Calculated properties

At the DFT (r2SCAN) level, cleavage through a sheet of Be on Rh sites in the (111) plane of Rh [Fm-3m] (4.0 Be per nm² or 1 per 4 primitive cells of the plane, neutral cell, cut between atomic planes 2.19 Å apart) shows a largest site magnetic moment with the two halves pulled rigidly apart by 2.2 Å of 0.38 μ_B and a max. atomic magnetic moment (rigid cleavage, fully separated) of 0.37 μ_B. According to RPBE on rescaled r2SCAN geometries, a free-standing 0.88 nm thick (100) film of CoSi [P213] (16 atomic layers, both faces Co/Si-terminated and cut 0.87 Å above the next Co/Si layer) (remark: functionals differ widely on its moments) has a largest local magnetic moment on any atom of 0.32 μ_B, a minimum atomic magnetic moment m_min (negative when opposite to the largest moment) of -0.20 μ_B and a net magnetic moment per 16-atom cell (sum of atomic moments) of 0.04 μ_B. According to PBEsol on rescaled r2SCAN geometries, a self-supporting film (orientation (110), thickness 1.05 nm) of cubic RuAl [Pm-3m] (5-atomic-layer slab, ordered O adsorption on the top side at a coverage of 7.9 × 10¹⁴ atoms/cm²) (remark: functionals differ widely on its moments) has a largest local magnetic moment on any atom of 0.00 μ_B. According to r2SCAN on rescaled PBEsol geometries, a self-supporting film (orientation (111), thickness 1.8 nm) of cubic Co [Fm-3m] (9 monolayers) (remark: a lower magnetic state may have been missed) has a largest local magnetic moment on any atom of 1.91 μ_B, a minimum atomic magnetic moment m_min (negative when opposite to the largest moment) of 1.87 μ_B and a net magnetic moment per 9-atom cell (sum of atomic moments) of 16.99 μ_B.